Formula & Space group & Case & Theory & Remark & Result & experiment \\
\hline
MgGa2SnN4 & Pmn21 & - & G0W0@r²SCAN (with r²SCAN's spin-orbit coupling added) & - & computed least direct gap by G0W0 with spin-orbit coupling 2.87 eV; computed excess of the least direct gap over the band gap by G0W0 with spin-orbit coupling 0.00 eV & - \\
CdAlBiTe & R3m & temperature: 600, bands: hse06, carriers: electrons, doping: 19 & r²SCAN's bands fitted to HSE06's (without spin-orbit coupling) & - & band gap of the bands used, in HSE06 0.64 eV & - \\
MgCdSe2 & No. 122 & - & DFT (r2SCAN) & - & energy of formation -1.11 eV/atom & - \\
Ca3Rh4Ga4 & No. 217 & - & DFT (r2SCAN) & - & volume 19.9 Å³/atom & - \\
CoPSe & Pbca & temperature: 600, carriers: holes, doping: 19 & r²SCAN's bands with HSE06's correction to the gap (with spin-orbit coupling) & - & computed band gap with spin-orbit coupling 1.45 eV & - \\
LuMgCrS4 & No. 74 & - & DFT (r2SCAN) & - & volume 21.1 Å³/atom & - \\
LiInTeS & No. 24 & - & r²SCAN+rVV10 & - & lattice thermal conductivity along a at 300 K by the Boltzmann equation in r2SCAN 4.08 W/(m K); lattice thermal conductivity along b at 300 K by the Boltzmann equation in r2SCAN 4.45 W/(m K); lattice thermal conductivity along c at 300 K by the Boltzmann equation in r2SCAN 5.18 W/(m K); free path beyond which half of the heat is carried at 300 K by the Boltzmann equation in r2SCAN 74.5 nm; mean lattice thermal conductivity with one isotope of each element at 300 K by the Boltzmann equation in r2SCAN 4.66 W/(m K); share of the heat-carrying phonons' scattering that is by four-phonon collisions at 300 K by the Boltzmann equation in r2SCAN 13.5 % & - \\
CeZrPd4Si4 & P4/mmm & - & DFT (r2SCAN) & - & net moment 0.00 μB/atom & - \\
MgCd2S3 & No. 36 & - & G0W0@r²SCAN, before the exciton & - & computed band gap by G0W0, before the exciton 3.45 eV & - \\
La6MoO12 & R-3 & - & DFT (r2SCAN) & - & net moment 0.00 μB/atom & - \\
iron carbide & No. 182 & - & DFT (r2SCAN) & - & largest atomic moment 2.31 μB; magnetisation 2.00 T; size of the spin polarisation at Fermi level 45 %; lead of parallel spins over the best other order 27 meV per magnetic atom & Fe3C (Pnma): saturation magnetisation = 1.5 T \\
Zn2ZrO4 & C2/m & - & Boltzmann equation in r²SCAN & - & share of the lattice thermal conductivity that is tunnelling between modes at 300 K by the Boltzmann equation in r2SCAN 2.82 %; ratio of the best direction's lattice thermal conductivity to the worst's at 300 K by the Boltzmann equation in r2SCAN 1.76; lattice thermal conductivity in r2SCAN at 300 K in the worst direction 7.70 W/(m K); mean width of the phonons, as a share of their frequency, at 300 K by the Boltzmann equation in r2SCAN 2.50 %; mean lattice thermal conductivity at 300 K by the Boltzmann equation in r2SCAN 11.08 W/(m K) & - \\
Y3BeGe2 & Pnma & - & r²SCAN+rVV10 & - & volume 21.9 Å³/atom & - \\
AsSe2 & No. 5 & - & hybrid DFT (HSE06) & - & computed band gap 1.81 eV & - \\
rhombohedral indium monoselenide & - & - & r²SCAN+rVV10 with the gap of HSE06, with independent particles & - & highest principal long-wave refractive index 2.87; energy of the single oscillator that stands for its dispersion 3.4 eV & - \\
Zr4Al2S(103) surface & No. 122 & - & DFT (r2SCAN) & - & surface energy 1.53 J/m2 & - \\
MgIn5O8 & No. 216 & - & phonons alone in r²SCAN, at 300 K & - & mean free path of electrons at 300 K in r2SCAN, with any correction for spin-orbit coupling 11.0 nm; phonon-limited resistivity at 300 K 42.37 μΩ cm & - \\
NdPtI & P-3m1 & - & hybrid DFT (HSE06) & 4f levels left out & computed band gap 1.22 eV & - \\
BaGa12O19 & P63/mmc & (0001) surface & r²SCAN+rVV10 & may be polar & surface energy 1.51 J/m2 & - \\
NdSb & Fm-3m & - & r²SCAN+rVV10 & - & shear modulus 37 GPa; Young's modulus 93 GPa & - \\
Ga3AlN4 & No. 6 & - & G0W0@r²SCAN, before the exciton & - & computed band gap by G0W0, before the exciton 4.11 eV & - \\
Sc2ZrN3 & No. 71 & - & DFT (r2SCAN) & - & plasma energy in r2SCAN 5.62 eV; resistivity at 300 K of a square wire 8 nm wide in r2SCAN 22.3 μΩ cm; phonon-limited resistivity at 77 K by Ziman's formula in r2SCAN 0.42 μΩ cm; Drude lifetime of the electrons at 300 K in r2SCAN 13.8 fs; rise of the phonon-limited resistivity with temperature at 300 K 0.514 % per K; ratio of the highest to the lowest resistivity by direction in r2SCAN 1.13 & - \\
HfCl & R-3m & - & r²SCAN+D4 & - & energy of formation -1.52 eV/atom & - \\
ilmenite-type sodium manganese trichloride & - & - & r²SCAN+U & without scattering by spins & lattice thermal conductivity along a at 300 K by the Boltzmann equation in r2SCAN+U 1.46 W/(m K); lattice thermal conductivity along b at 300 K by the Boltzmann equation in r2SCAN+U 1.46 W/(m K); lattice thermal conductivity along c at 300 K by the Boltzmann equation in r2SCAN+U 1.14 W/(m K); lattice thermal conductivity in its best direction at 300 K by the Boltzmann equation in r2SCAN+U 1.46 W/(m K); mean lattice thermal conductivity with one isotope of each element at 300 K by the Boltzmann equation in r2SCAN+U 1.36 W/(m K) & - \\
NaTl-type LiCd & No. 227 & - & DFT (r2SCAN) & - & volume 18.5 Å³/atom & - \\
Ta5N6(11-22) surface & No. 193 & - & DFT (r2SCAN) & - & surface energy 2.21 J/m2 & - \\
YInS3 & No. 11 & - & DD-r²SCANH with spin-orbit coupling & - & excess of the least direct gap over the band gap by DD-r2SCANH 0.02 eV & - \\
thortveitite (Sc2Si2O7) & C2/m & temperature: 300, mass of: Sc, mass: 175.0 & Boltzmann equation in r²SCAN, with Sc's mass set to 175 & - & share of the lattice thermal conductivity that is tunnelling between modes at 300 K by the Boltzmann equation in r2SCAN, with one element's mass changed 3.09 %; share of the heat-carrying phonons' scattering that is by four-phonon collisions at 300 K by the Boltzmann equation in r2SCAN, with one element's mass changed 11.0 %; free path beyond which half of the heat is carried at 300 K by the Boltzmann equation in r2SCAN, with one element's mass changed 61.1 nm; lattice thermal conductivity along a at 300 K by the Boltzmann equation in r2SCAN, with one element's mass changed 8.62 W/(m K); lattice thermal conductivity along b at 300 K by the Boltzmann equation in r2SCAN, with one element's mass changed 7.07 W/(m K); lattice thermal conductivity along c at 300 K by the Boltzmann equation in r2SCAN, with one element's mass changed 8.79 W/(m K) & - \\
silicon monosulfide & No. 63 & - & DFT (r2SCAN) & - & bulk modulus 23 GPa & - \\
La5AlSi2O13 & P21/m & - & DFT (r2SCAN) & - & volume 14.2 Å³/atom & - \\
RaMn2As2 & No. 139 & - & DFT (r2SCAN) & - & energy of formation -0.95 eV/atom & - \\
Sr3Ga4O9 & P-1 & gap: HSE06, wavelength: 589, thickness: 500 & r²SCAN with independent particles and HSE06's gap, at 589 nm & - & refractive index at 589 nm, if that lies below the direct gap 1.753; birefringence at 589 nm, if that lies below the direct gap 0.016 & - \\